Calculated properties

Cu2 Se1 in Pn3̄m was studied in PBEsol+D3(BJ), where its hole mass (harmonic mean over directions) equals 0.664 m_e, its elastic constant C11 equals 55.49 GPa, its elastic constant C12 equals 62.09 GPa and its elastic constant C44 equals -11.75 GPa. Experimentally, Cu2 Se1 (phase not stated) has a hole mass of 0.5 m_e (300 K).